r2SCAN+rVV10 run on OH occupying one selenium site in suspended monolayer InSe (remark: such values missed their lab check) finished: (+1/0) defect level above the top of the valence band = 1.46 eV, donor ionization energy (+1/0) = 0.62 eV, (+1/0) charge transition level relative to the vacuum level = -4.81 eV, acceptor ionization energy (0/-1) = 1.74 eV, (0/-1) defect level below the bottom of the conduction band = 0.33 eV, (0/-1) charge transition level relative to the vacuum level = -4.53 eV
rev-vdW-DF2 run on O3 adsorbed on bare Ti(0001), coverage 0.84 per nm², reacted: split into 3 × O (on Ti), 2 O-O bonds opened (remark: the program warned about an electronic state) finished: shortest O-Ti bond length between adsorbate and surface = 1.92 Å
ωB97M-V/C-PCM//B3LYP-D4 run on oxidation of the Si–Si bond in the silicon cluster model SiF3-Si(SiH3)3 by HO2⁻ in aqueous solution, 3 further explicit waters, etchant at 1 mol/L, multistep oxidation (remark: this method missed its lab check; no saddle was found, so a constrained structure stands in for it) finished: G(TS1) − G(separated reactants) for Si–O formation at 25 °C = 21.4 kJ/mol
ωB97M-V//ωB97X-D3(BJ) run on anion dissociation (HfOCl⁻ → HfO + Cl⁻, gas phase) (remark: not checked against measurements) finished: dissociation energy at 0 K = 2.58 eV
r2SCAN with a full core hole run on amorphous InGaZnO4, O atom (of a hydroxyl; neighbours Zn at 1.94 Å (which has 4 O), In at 2.14 Å (6 O), Zn at 2.14 Å (5 O); H at 0.986 Å; 0.99 Å from the defect) at interstitial H (charge +1; as a hydroxyl; nearest metals In at 2.4 Å, Zn at 2.5 Å, Zn at 2.6 Å, In at 2.6 Å and Ga at 2.7 Å), 1 eV broadening, energy scale calibrated to ZnO's measured peak (remark: not checked against measurements; a learned potential made the glass) finished: σ_peak (O K-edge absorption, 1st of 2 peaks) = 0.88 Mb, oxygen K-edge photoabsorption cross section at peak 2 of 2 = 1.91 Mb
PBE0-D3(BJ)//ωB97X-D3(BJ) run on gas-phase dissociation guan → CH3CHNC(N(CH3)2)NCH(CH3)2 + CH3, parent molecule: the neutral radical of the N,N'-diisopropyl-2-dimethylamidoguanidinato ligand (remark: not checked against measurements) finished: BDE at 0 K = 1.00 eV
B3LYP-D4/C-PCM run on second intermediate in the aqueous cleavage of the Ge-O bond of Ge(OH)3-OSiH3 (a cluster model of SiGe's oxide) by acid hydrolysis with H3O⁺, 3 further explicit waters, etchant at 1 mol/L, associative path; at this point: adduct finished: Ge–O_LG distance (LG: leaving group) = 1.996 Å
transition-state theory on r2SCAN+rVV10 run on amorphous HfO2 with 6.7 OH per nm², reaction O-H* + Ru(tmm)(CO)3 → O-Ru(CO)3(tmm·H)* (Ru(tmm)(CO)3 = tricarbonyl(trimethylenemethane)ruthenium) at a full inhibitor layer of 3-hexyne (bound by hexyne + H* → C6H11*; 2.5 per nm²), less one molecule per cell,, 1.19 nm² cell, gas at 10 Pa (remark: not checked against measurements; from a constrained structure, not a true saddle; one patch of a glass that a learned potential made; the product can fall back, so it assumes a further step that takes 1 s; the true top may be higher; with estimated vibrations) finished: log10 of net reaction events per site per second at 150 °C, disregarding competing reactions = -12.9, log10 of net reaction events per site per second at 250 °C, disregarding competing reactions = -13.2, log10 of net reaction events per site per second at 350 °C, disregarding competing reactions = -13.4
DFT-PBEsol run on P solute atom at a CSL interface of Mo(110) and Ru(0001), one solute atom per 1.05 nm², matched at 15:16 surface cells, rotated by 24.7°, Ru strained by 3% and 0.9% (remark: the same calculation in r2SCAN missed its lab check; an idealized interface, with no sites tried inside the Ru) finished: ΔW_sep per solute atom (Rice-Wang), solute on the Mo fracture surface, negative for embrittlement = -1.03 eV
r2SCAN ΔSCF run on a-InZnO (In:Zn = 1:1), In atom (with a share of the trapped electrons; neighbours O at 2.18, 2.21, 2.27, 2.35 and 2.41 Å; nearest metal Zn at 2.71 Å; 2.0 Å from the defect) at an O vacancy (charge 0; the missing O was bonded to 2 In and 3 Zn; nearest metals Zn at 1.7 Å, In at 2.0 Å, Zn at 2.2 Å, Zn at 2.6 Å and In at 2.6 Å) (remark: not checked against measurements; a learned potential made the glass) finished: In 3d chemical shift in binding energy, referenced to the average of all In sites in the defect-free film = -0.34 eV
harmonic transition-state theory on r2SCAN+rVV10//rev-vdW-DF2 run on H-elimination step cyclo[CH2CH2CH2CH2CH]* → cyclo[CH2CH2CH2CHCH]* + H* on an Al3Sc(111) slab with Al/Sc termination (remark: the same calculation in rev-vdW-DF2 missed its lab check on barriers) finished: log₁₀ of the forward rate constant kf (s⁻¹) at 200 °C = 7.0, log₁₀ of the forward rate constant kf (s⁻¹) at 300 °C = 8.1, log₁₀ of the forward rate constant kf (s⁻¹) at 400 °C = 8.9, log10 of the reverse rate constant in s⁻¹ at 300 °C, per site at unit coverages = 6.9
rev-vdW-DF2//r2SCAN+rVV10 run on bare (110) face of tungsten, reaction MoCl5 → MoCl4* + Cl* at a full inhibitor layer of dichlorodimethylsilane (bound by SiMe2Cl2 → SiC2H6* + 2 Cl*; 2.0 per nm²), less one molecule per cell,, 1.48 nm² cell (remark: not checked against measurements; from a constrained structure, not a true saddle; the inhibitors move aside, over an unknown barrier) finished: apparent barrier (transition state vs. separated reactants) = -5.83 eV, activation energy from the adsorbed state = 0.28 eV, increase in TS energy caused by the inhibitor, relative to the uninhibited surface, each at its best site = 0.31 eV
r2SCAN ΔSCF on r2SCAN+rVV10 geometries run on SiO2(101) (α-cristobalite, OSiMe3: 2.4 nm⁻², OH: 2.4 nm⁻²), O atom (in a molecule with no bond to the surface; bonded to C; accepting 2 H bonds from O) of intact adsorbed acetylacetone (enol), coverage 0.61 per nm² (remark: its lab check passed, but had no case like this; one of several forms of this termination; at best metastable, as a reacted form is lower) finished: O 1s binding energy (referenced to the vacuum level of the adsorbate-free surface, calibrated to one measured line) = 536.92 eV, O 1s chemical shift referenced to the substrate's own O 1s line = -0.35 eV, initial-state contribution to the O 1s core-level shift relative to the substrate peak = 0.32 eV, final-state (screening) contribution to the O 1s binding energy shift from the substrate line = -0.67 eV
r2SCAN with HSE06 band edges run on InAl7N8 [Cm], Er on In's site, an ordered alloy, with chemical potentials relative to the elements of 0 eV for Er and 0 eV for In (remark: the guest's 4f shell is frozen; not checked against measurements) finished: formation energy E_f of the defect with charge 0 for a Fermi level at the top of the valence band = -2.23 eV, formation energy for EF in the middle of the band gap = -2.23 eV
DFT (r2SCAN) run on a-InZnO (In:Zn = 1:2), O atom (bonded to 1 In and 2 Zn at 1.95 to 2.05 Å), defect-free, quenched sample 2 (remark: such values missed their lab check; a learned potential made the glass) finished: oxygen-17 quadrupolar coupling C_Q = 2.40 MHz, quadrupolar asymmetry parameter ηQ = 0.77
ωB97M-V//PBE0-D3(BJ) in PySCF run on gas-phase reaction Al(C2H5)2(CH3) → AlH(C2H5)(CH3) + C2H4 (remark: this method missed its lab check) finished: enthalpy change for the reaction at 298 K = 121.1 kJ/mol
r2SCAN + Landauer transport run on Ta at the Σ5 (210)[001] symmetric tilt grain boundary in fcc Rh, substituting for Rh, 6.19 solute atoms per nm² (remark: this method missed its lab check on pure metals' clean boundaries; may not be converged) finished: ΔRA relative to the clean boundary = 0.517 fΩ m², specific resistance = 0.826 fΩ m², mean electron reflectance = 66.1 %, areal Landauer conductance = 0.7997 ×10¹⁵ S/m²
hybrid DFT (HSE06) run on one added water molecule (whole or as two hydroxyls) in amorphous Ga-Zn oxide (Ga:Zn = 2:1), at a site beside a void where it rests at charge 0 as two hydroxyls, with O bonded to Ga at 1.87 Å, Zn at 2.12 Å, and O bonded to Ga at 1.92 Å, Zn at 2.05 Å, Zn at 2.16 Å (remark: a learned potential made the glass; not checked against measurements, and a related check on crystals missed; one site in one model; includes a lasting rearrangement of the glass) finished: energy of the hydroxyl pair with respect to the undissociated molecule = -0.21 eV
PBE0-D3(BJ)//ωB97X-D3(BJ) run on precursor complex for gas-phase conversion of HfI4 and Si(OH)(OSiH3)3 into Hf(OH)I3 and SiI(OSiH3)3, singlet; second reactant: a molecular model of a lone silanol; surface modeled: silica (remark: not checked against measurements) finished: relative enthalpy at 298 K (vs. separated reactants) = -78.7 kJ/mol
r2SCAN-D4//PBE0-D3(BJ) run on the gas-phase reaction Ta(OtBu)5 + H2S → Ta(OtBu)4(SH) + tBuOH (remark: not checked against measurements) finished: ΔH(298 K) of reaction = 12.4 kJ/mol
RPBE//rev-vdW-DF2 run on SiCl2_ads → SiCl_ads + Cl_ads on silicon-terminated TaSi2(10-12) (remark: not checked against measurements) finished: reaction energy for separately adsorbed reactants and products = -0.53 eV
hybrid DFT (HSE06) run on tetragonal (P42/nmc) ZrO2 with Lu on 6.25% of the cation sites and compensating vacancies on 1.56% of the O sites, stress-free, one quasi-random Zr30Lu2O63 cell (remark: not checked against measurements) finished: ⟨ε∞⟩ = 4.68
hybrid DFT (HSE06) run on O vacancy near the interfaces of HfO2 over SiO2 on Si(001), 2.7 Å into the amorphous SiO2 from interface 2, the first interface of SiO2 with HfO2, at a site bonded to 2 Si (remark: one site in one model) finished: net spin magnetic moment in charge state +2 = 0.00 μ_B, d(Si–Si), shortest across the vacancy in the +2 charge state = 4.65 Å
DFT (r2SCAN) run on Pca2₁ HfO2 with 9.38% Ba on cation sites, compensated by vacancies on 4.69% of O sites, stress-free, one quasi-random Hf29Ba3O61 cell, uniform polarization reversal with the polar and spacer layers swapping roles (remark: the same calculation in r2SCAN+rVV10 missed its lab check; a more distorted form of the stress-free polar phase is lower; includes an atom's hop to another site; another path to the same state is lower; real films switch at far lower fields) finished: Ec (intrinsic, max. path slope, forward) = 10.7 MV/cm, Ec,int from the path's maximum slope, backward direction = 9.7 MV/cm